Calculations on tetragonal Fe2Co3Ni (space group #99) with r2SCAN+rVV10 yield an E_form of -0.02 eV per atom.